First-principles data

r2SCANh predicts that SSb<sub>3</sub>ScSe<sub>4</sub>Te (Pm) (remark: doubtful: it includes the strain energy of another functional's geometry) has an alloy formation enthalpy from the Pm parent compounds ScSb<sub>3</sub>Se<sub>4</sub>Te<sub>2</sub> and ScSb<sub>3</sub>Se<sub>4</sub>S<sub>2</sub> of 24.61 meV per atom.